| compound | space group | method | result |
|---|---|---|---|
| La3RuGa3Ge2 | P-62m, No. 189 | r²SCAN | states at the Fermi level per eV per atom of its element (La 5d) 0.62; states at the Fermi level per eV per atom of its element (La 4f) 0.044; states at the Fermi level per eV per atom of its element (Ru 4d) 0.56; states at the Fermi level per eV per atom of its element (Ga 4s) 0.028; states at the Fermi level per eV per atom of its element (Ga 4p) 0.26; states at the Fermi level per eV per atom of its element (Ge 4s) 0.010 |
| Ta2VRu | Fm-3m, No. 225 | r²SCAN | states at the Fermi level per eV per atom of its element (Ta 5d) 0.31; states at the Fermi level per eV per atom of its element (V 3d) 0.77; states at the Fermi level per eV per atom of its element (Ru 4d) 0.20 |
| Sr3InGaSn2 | Imm2, No. 44 | r²SCAN | states at the Fermi level per eV per atom of its element (Sn 5p) 0.17 |
| LaRh4Bi12 | Im-3, No. 204 | r2SCAN+rVV10 | states at the Fermi level per eV per atom of its element (La 5d) 1.00; states at the Fermi level per eV per atom of its element (La 4f) 0.19; states at the Fermi level per eV per atom of its element (Rh 4d) 0.70; states at the Fermi level per eV per atom of its element (Bi 6s) 0.083; states at the Fermi level per eV per atom of its element (Bi 6p) 0.35 |
| Mg2In6Bi | C2/m, No. 12 | r²SCAN | states at the Fermi level per eV per atom of its element (In 5s) 0.14; states at the Fermi level per eV per atom of its element (In 5p) 0.34; states at the Fermi level per eV per atom of its element (Bi 6s) 0.037; states at the Fermi level per eV per atom of its element (Bi 6p) 0.50 |
| La12Co5Sn | Immm, No. 71 | r²SCAN | states at the Fermi level per eV per atom of its element (La 5d) 0.62; states at the Fermi level per eV per atom of its element (La 4f) 0.061; states at the Fermi level per eV per atom of its element (Co 3d) 0.34; states at the Fermi level per eV per atom of its element (Sn 5s) 0.013; states at the Fermi level per eV per atom of its element (Sn 5p) 0.26 |
| Ba2Au2SbAs | P-6m2 | r2SCAN+rVV10 | states at the Fermi level per eV per atom of its element (Ba 5d) 0.031; states at the Fermi level per eV per atom of its element (Au 5d) 0.020; states at the Fermi level per eV per atom of its element (Sb 5s) 0.009; states at the Fermi level per eV per atom of its element (Sb 5p) 0.088; states at the Fermi level per eV per atom of its element (As 4s) 0.012; states at the Fermi level per eV per atom of its element (As 4p) 0.056 |
| PdCu3Al4 | P4/mmm, No. 123 | r²SCAN | states at the Fermi level per eV per atom of its element (Pd 4d) 0.086; states at the Fermi level per eV per atom of its element (Cu 3d) 0.054; states at the Fermi level per eV per atom of its element (Al 3p) 0.17 |
| ScHfCS | P-3m1, No. 164 | r²SCAN | states at the Fermi level per eV per atom of its element (Sc 3d) 0.49; states at the Fermi level per eV per atom of its element (Hf 5d) 0.28; states at the Fermi level per eV per atom of its element (C 2p) 0.031; states at the Fermi level per eV per atom of its element (S 3p) 0.031 |
| Fe2PdPt8 | C2/m | r²SCAN | states at the Fermi level per eV per atom of its element (Fe 3d) 0.55; states at the Fermi level per eV per atom of its element (Pd 4d) 0.66; states at the Fermi level per eV per atom of its element (Pt 5d) 0.69 |
| TaMoGaC | P-6m2, No. 187 | r²SCAN | states at the Fermi level per eV per atom of its element (Ta 5d) 0.36; states at the Fermi level per eV per atom of its element (Mo 4d) 0.78; states at the Fermi level per eV per atom of its element (Ga 4s) 0.062; states at the Fermi level per eV per atom of its element (Ga 4p) 0.15; states at the Fermi level per eV per atom of its element (C 2p) 0.11 |
| ScRuSb | P-62m, No. 189 | r²SCAN | states at the Fermi level per eV per atom of its element (Sc 3d) 0.38; states at the Fermi level per eV per atom of its element (Ru 4d) 0.50; states at the Fermi level per eV per atom of its element (Sb 5s) 0.010; states at the Fermi level per eV per atom of its element (Sb 5p) 0.11 |